First-principles data

When an In atom (bonded to 6 O at 2.02 to 2.64 Å) in amorphous In-Ga-Zn oxide (In:Ga:Zn = 1:1:2) (defect-free, quenched sample 5) is calculated with HSE06 on r2SCAN geometries (remark: such values missed their lab check, which had only other elements; a learned potential made the glass), the QCC C_Q for In-115 is -306 MHz.
We ran r2SCAN+rVV10 on single Sc atom on freestanding pristine monolayer GaS (where it lands, in a periodic sheet of 64 atoms) and found that its energy of the highest occupied state referenced to the atom-side vacuum level is -3.66 eV and its bottom empty electronic level, measured from the vacuum level on the side where the atom sits is -3.43 eV.
When the gas-phase reaction B(OEt)3 + H2S → B(OEt)2(SH) + EtOH is calculated with transition-state theory on CCSD(T)//PBE0-D3(BJ) (remark: not checked against measurements; the barrier from the reactants' complex may be much higher), the decadic logarithm of the rate per molecule (s⁻¹) at T = 200 °C with 100 Pa of the co-reactant is -11.1, the decadic logarithm of the rate per molecule (s⁻¹) at T = 300 °C with 100 Pa of the co-reactant is -8.7 and the decadic logarithm of the rate per molecule (s⁻¹) at T = 400 °C with 100 Pa of the co-reactant is -7.0.
We ran r2SCAN + transition-state theory with r2SCAN vibrations on the Al adatom on the CsCl-type NiAl(110) surface with mixed Al/Ni termination (ideal cut) (remark: this method missed its lab check on pure metals' adatoms) and found that its decimal logarithm of the defect diffusivity in cm²/s for surface migration along [001] at 300 °C is -5.3, its log10 of the surface diffusion coefficient for mass transport times layer thickness, δD_s in cm³/s, at 100 °C along [001] for the stoichiometric crystal is -31.2, its log10 of the surface diffusion coefficient for mass transport times layer thickness, δD_s in cm³/s, at 300 °C along [001] for the stoichiometric crystal is -23.4 and its log10 of the surface diffusion coefficient for mass transport times layer thickness, δD_s in cm³/s, at 400 °C along [001] for the stoichiometric crystal is -21.2.